Computed values

Vacancy-mediated Ta diffusion in scandium trialuminide in Pm-3m, no. 221 (substitutional on the Al site, paired with V_Al) was studied in DFT-r2SCAN, where its Q_Bader(Ta), lowest-energy state equals -0.72 e, its local magnetic moment on Ta in the most stable configuration equals 0.0 μ_B, its relaxation volume Ω_rel of the lowest-energy state equals 6.1 Å^3, its shortest Ta-Al distance in the lowest-energy state equals 2.81 Å and its shortest Ta-Sc distance in the lowest-energy state equals 2.92 Å.

Within DFT-r2SCAN, a Ta atom (bonded to 6 N at 2.13 to 2.47 Å; 2.1 Å into the electrode from the electrode's outer plane) in a stack of TaN(001)/m-HfO2(001)/TaN(001) stack (remark: one small model of the interface; the stack has a lower, rebuilt form) is found to have a ground-state Bader charge of Ta of 1.75 e.

Ta on Ru's site at the coherent twin boundary on (10-12) in Ru in P63/mmc was studied in DFT-r2SCAN, where its Bader charge of Ta at the tighter fault-plane site equals 1.35 e, its shortest Ta–neighbor bond length on the tighter site in the fault plane equals 2.554 Å, its Bader charge on Ta in the bulk-like region far from the fault equals 1.40 e, its nearest-neighbor distance of Ta far from the fault equals 2.672 Å and its ΔV_rel at a site remote from the fault plane equals 4.0 Å^3.

one Ta atom on free-standing monolayer 1T-SnS2 with two S vacancies, one in each face and as close as they can be (where it lands) was studied in r2SCAN+rVV10, where its QB(Ta) equals 1.45 e, its Hirshfeld moment on Ta equals 0.39 μ_B, its total magnetisation equals 1 μ_B, its r_min(Ta–S) equals 2.36 Å and its r_min(Ta–Sn) equals 2.91 Å.

Within r2SCAN+rVV10, single Ta atom on freestanding pristine hexagonal bilayer SiO2 (at its final position after adsorption) is found to have a QB(Ta) of 0.10 e, a Hirshfeld moment on Ta of 2.84 μ_B, a total magnetisation of 3 μ_B and a r_min(Ta–O) of 2.38 Å.

A surface Ta atom (bonded to 5 N, and to O and N of the adsorbate; 0.2 Å below the adsorbate-free surface's top heavy atom) beside intact adsorbed N2O on bare cubic TaN(100), distorted (coverage 0.65 per nm²) was studied in r2SCAN on r2SCAN+rVV10 geometries (remark: the thin slab distorts; the surface is metastable, as it has a lower form; at best metastable, as a reacted form is lower), where its ground-state Bader charge of Ta equals 2.33 e and its q_Bader(Ta) with the core hole (hole charge included) equals 1.88 e.

single Ta atom on freestanding 1H-phase MoSe2 monolayer with two Se vacancies on opposite faces at nearest sites (at its final position after adsorption) was studied in r2SCAN+rVV10, where its QB(Ta) equals 0.77 e, its Hirshfeld moment on Ta equals 0.01 μ_B, its total magnetisation equals 1 μ_B, its r_min(Ta–Mo) equals 2.50 Å and its r_min(Ta–Se) equals 2.92 Å.

Ta migration by the vacancy mechanism in MoSi2 in I4/mmm (on Mo's site, paired with a vacancy of Mo) was studied in DFT-r2SCAN (remark: a structure wasn't relaxed in its final electronic state), where its q_Bader(Ta) at the transition state equals 0.82 e, its transition-state tantalum magnetic moment equals 0.0 μ_B, its relaxation volume at the saddle point equals 9.7 Å^3, its nearest tantalum-silicon distance at the transition state equals 2.58 Å and its nearest tantalum-molybdenum distance at the transition state equals 3.18 Å.

Ta on Al's site at the top of the slip by [001] on (110) in RuAl in Pm-3m was studied in DFT-r2SCAN (remark: this method probably overstates the magnetism), where its tantalum Bader net charge at the nearest site to the fault plane equals 1.33 e, its shortest interatomic distance from Ta at the site adjacent to the fault plane (closest site) equals 2.501 Å, its Bader charge on Ta in the bulk-like region far from the fault equals 1.43 e and its nearest-neighbor distance of Ta far from the fault equals 2.62 Å.

Within DFT-r2SCAN, Ta_Ti at the (111) CTB with a cation twin plane in titanium(III) nitride in Fm-3m, no. 225 is found to have a tantalum Bader net charge at the nearest site to the fault plane of 1.89 e, a shortest interatomic distance from Ta at the site adjacent to the fault plane (closest site) of 2.161 Å, a Bader charge on Ta in the bulk-like region far from the fault of 2.19 e, a nearest-neighbor distance of Ta far from the fault of 2.134 Å and a ΔV_rel at a site remote from the fault plane of 2.7 Å^3.

A Ta atom (in C6H20N4Ta; bonded to 4 N, and to N of the surface) of the adsorbed product of the step N-Ta(NMe2)4* + NH3 → N-Ta(NH2)(NMe2)3* + HNMe2 (earlier: Ta(NMe2)5 binds at N-H and loses NMe2 as HNMe2) on β-Si3N4(0001) (6.0 NH2/nm², 6.0 NH/nm²) (adsorbed at a surface density of 0.67 × 10¹⁴ per cm²) was studied in r2SCAN on r2SCAN+rVV10 geometries (remark: the product may have lower forms), where its ground-state Bader charge of Ta equals 2.58 e, its q_Bader(Ta) with the core hole (hole charge included) equals 2.30 e and its adsorbate's uptake of Bader electrons in response to core ionisation (overstates the charge transfer) equals 0.31.

Ta adatom on free-standing 1L 1H-WS2 with a WS6 nanopore (one W and all six S bonded to it absent) (at its final position after adsorption) was studied in r2SCAN+rVV10, where its QB(Ta) equals 1.05 e, its Hirshfeld moment on Ta equals 0.00 μ_B, its total magnetisation equals 1 μ_B, its r_min(Ta–S) equals 2.40 Å and its r_min(Ta–W) equals 2.86 Å.

Within DFT-r2SCAN, Ta interstitial in a-Ta4N5 (inserted into the largest voids, then relaxed, average over sites) (remark: a learned potential made the glass) is found to have an electrons lost by Ta at its resting site (Bader analysis) of 2.00 e, a volume enclosed by the zero-flux surfaces around Ta at its equilibrium site of 11.8 Å^3, a magnetic moment of Ta at rest of 0.0 μ_B and an equilibrium distance between Ta and the closest atom of 2.07 Å.

Ta interstitial migration in titanium disilicide in Fddd, no. 70 (axes labelled in order of increasing length, a to c) was studied in DFT-r2SCAN, where its q_Bader(Ta) at the transition state equals 0.41 e, its transition-state tantalum magnetic moment equals 0.0 μ_B, its relaxation volume at the saddle point equals 27.9 Å^3, its nearest tantalum-silicon distance at the transition state equals 2.61 Å and its nearest tantalum-titanium distance at the transition state equals 2.63 Å.

A surface Ta atom (bonded to 6 O; 2.8 Å below the surface's top heavy atom; one of 3 alike) of non-crystalline Ta2O5 carrying 4.7 OH per nm² of surface was studied in r2SCAN on r2SCAN+rVV10 geometries (remark: one small patch, and a learned potential made the glass; the surface is metastable, as it has a lower form), where its ground-state Bader charge of Ta equals 2.96 e, its q_Bader(Ta) with the core hole (hole charge included) equals 2.86 e and its initial-state ΔBE(Ta 4f7/2) range across like atoms (max − min) equals 0.34 eV.

A Ta atom (in Cl3HTa; bonded to H and 3 Cl, and to 2 O of the surface) of the adsorbed product of the step O-TaCl4* + SiH4 → O-TaHCl3* + SiH3Cl (earlier: TaCl5 binds at O-H and loses Cl as HCl) on (101) face of alpha-cristobalite SiO2 carrying 4.9 hydroxyls per square nanometre as single silanols (adsorbed at a surface density of 0.61 × 10¹⁴ per cm²) was studied in r2SCAN on r2SCAN+rVV10 geometries (remark: the product may have lower forms), where its ground-state Bader charge of Ta equals 2.55 e, its q_Bader(Ta) with the core hole (hole charge included) equals 2.27 e and its adsorbate's uptake of Bader electrons in response to core ionisation (overstates the charge transfer) equals 0.35.